formula; symmetry; case; functional; remark; result
tetragonal ZrPtBi; I4/mmm; -; r2SCAN+rVV10; -; "single-layer work function Φ 4.36 eV; monolayer thickness between outermost atomic centers 8.53 angstrom; layer strain upon isolation from the bulk -2.3 %; interlayer d-spacing of the bulk 11.62 angstrom; minimum interatomic separation between neighbouring layers 3.53 angstrom"
Ba4MnSn3O12; Im-3m; (211) surface, ending in half a plane of O over Ba2MnSnO2, from the bulk band edges; r2SCAN+U; -; valence band maximum below the vacuum level 6.22 eV
ZnAs; Pbca; (010) surface, ending in Zn over As, from the bulk band edges; hybrid DFT (HSE06); -; valence band maximum below the vacuum level 4.87 eV
bytízite (Cu₃SbSe₃); -; Co_Cu center, Wyck. 4c, x/a = 0.21, y/b = 0.25, z/c = 0.05; r2SCAN with HSE06 band edges; -; free-to-bound emission linewidth at 300 K (hole capture in charge state -1) 0.27 eV
Li3DySb2; P-3m1; Dy vacancy, in the growth that favours it most; r2SCAN with HSE06 band edges; further charges may be stable; defect formation enthalpy with the Fermi energy at midgap 1.10 eV
orthorhombic Ti₃O₃N₂(110) slab; Cmcm; top layer 2 N, then O; DFT (r2SCAN); -; scalar surface stress ½ Tr f (positive if tensile) 1.5 N/m
WO2; P42/mnm; -; r2SCAN+U; -; W–O nearest-neighbor distance 2.00 angstrom
monoclinic Ca₄GeN₄; P2₁/c; self-trapped hole (STH); DFT (r2SCAN); -; "stabilisation energy of the self-trapped state 0.27 eV; energy level above the valence band maximum 0.84 eV; lattice deformation energy 0.57 eV"
RbIn2PaBr8; P2/m; -; r2SCAN+rVV10; -; cell volume per atom 37.5 Å3/atom
Na2Ca3B5O8(SO4)2(OH)2Cl; C2/c; Cl vacancy, in the growth that favours it most; r2SCAN with HSE06 band edges; -; "ΔE_f(q = +1) with the Fermi energy at the VBM -2.59 eV; ΔE_f(q = 0) with the Fermi energy at the VBM 3.12 eV; ΔE_f(q = -1) with the Fermi energy at the VBM 7.42 eV"
HfRuSb; F-43m; (100) surface, ending in HfSb over Ru; DFT (r2SCAN); -; E_vac − E_F 3.77 eV
cubic Ga₈BiAs₇(110) slab; F4̄3m; top layer Ga₄BiAs₃, then Ga, from the bulk band edges; hybrid DFT (HSE06); -; electron affinity χ 4.30 eV
orthorhombic HfO₂; Pca2₁; Cᵢ center; r2SCAN with HSE06 band edges; -; "unpaired electron number in the q = +4 state 0.00; unpaired electron number in the q = +2 state 0.00; unpaired electron number in the q = +1 state 1; unpaired electron number in the q = 0 state 0.00; unpaired electron number in the q = -1 state 1; unpaired electron number in the q = -2 state 0.00"
rhombohedral TbH₂Br; R3̄m; -; hybrid DFT (HSE06); 4f levels left out; calculated bandgap in the monolayer limit 2.49 eV
tetragonal Sc₂Mg₂PdPt₂Zn(001) slab; P4̄m2; top layer PtZn, then ScMg and, on the other side, top layer ScMg, then PdPt; DFT (r2SCAN); -; "γ_avg 1.44 J/m2; half the trace of the mean surface stress tensor (tensile positive) 0.9 N/m"
monoclinic Mg₂CdTe₃; Cc; Cd_Te center, at (0.37, 0.09, 0.12), Wyckoff 4a; hybrid DFT (HSE06); -; "(2+/1+) level relative to the valence band maximum 1.39 eV; (2+/1+) level's depth below the conduction band minimum 1.32 eV; (1+/0) level relative to the valence band maximum 1.42 eV; (1+/0) level's depth below the conduction band minimum 1.29 eV; (0/1-) level relative to the valence band maximum 2.33 eV; (0/1-) level's depth below the conduction band minimum 0.38 eV"
monoclinic Ca₂Pd₆Ge(001) slab; C2/m; top layer 3 Pd, then Ca; DFT (r2SCAN); -; E_vac − E_F 4.51 eV
monoclinic Ca₂TiNbO₆(121̄) slab; P2₁/m; top layer 4 O, then O; DFT (r2SCAN); -; surface energy γ 1.29 J/m2
orthorhombic Cs₂Te₂(010) slab; Pbam; top layer Cs, then Te; r2SCAN+rVV10; -; outward relaxation of surface Cs atoms relative to the slab center 0.03 angstrom
orthorhombic MgTe₂O₅; Pbcn; Cl_O center, 8d site (0.19, 0.21, 0.18); hybrid DFT (HSE06); -; "(1+/1-) level relative to the valence band maximum 2.14 eV; (1+/1-) level's depth below the conduction band minimum 1.22 eV"
half-Heusler NiZnSb(100) slab; -; top layer ZnSb, then Ni; DFT (r2SCAN); -; E_vac − E_F 4.47 eV
orthorhombic SnP₂N₄(110) slab; Cmm2; top layer a half layer of Sn₂N₄, then 2 P, from the bulk band edges; DFT (r2SCAN); -; electron affinity χ 2.56 eV
monoclinic MnAl₂Se₂S₂(010) slab; C2; top layer a half layer of Al, then 2 Se and, on the other side, top layer a half layer of Al, then 2 S; DFT (r2SCAN); -; "γ_avg 0.81 J/m2; filled surface-state level above E_v 1.79 eV; half the trace of the mean surface stress tensor (tensile positive) -0.3 N/m"
ilmenite-type MgSnO₃(011̄2) slab; R3̄; top layer 2 O, then MgSn; DFT (r2SCAN); -; "filled surface-state level above E_v 0.64 eV; unoccupied surface-state depth (E_c − E_ss) 0.23 eV; scalar surface stress ½ Tr f (positive if tensile) 0.3 N/m"
monoclinic Ba₅Co₅O₁₄; C2; -; r2SCAN+U; -; cell volume per atom 13.8 Å3/atom
Sb₀.₂₅Bi₀.₇₅Te; P3̄m1; chemically disordered alloy; r2SCAN+rVV10; -; cell volume per atom 34.4 Å3/atom
monoclinic Fe₅O₇; Cm; -; r2SCAN+U; -; magnetic polarization J 0.40 T
CaMg5Se6; C2/m; (10-1) surface, ending in Se over CaMg5Se4, from the bulk band edges; DFT (r2SCAN); -; electron affinity χ 2.35 eV
Ba2Cd(BO3)2; C2/m; (11-2) surface, ending in O over O and Ba, from the bulk band edges; DFT (r2SCAN); -; electron affinity χ 1.14 eV
orthorhombic Ru₅Si₃(100) slab; Pbam; top layer a half layer of Ru, then a half layer of Ru and Si; DFT (r2SCAN); -; E_vac − E_F 4.45 eV
Sr2MgZn4Sn3; P-4m2; (100) surface, ending in SrMgZn2Sn over SrZn2Sn2; DFT (r2SCAN); -; E_vac − E_F 3.68 eV
monoclinic Na₂BeSiO₄; P2₁/c; -; r2SCAN with HSE06 band edges; only lower bounds; "p-type pinning energy E_pin(p) − E_VBM 0.71 eV; n-type Fermi-level limit below the conduction band edge 0.67 eV"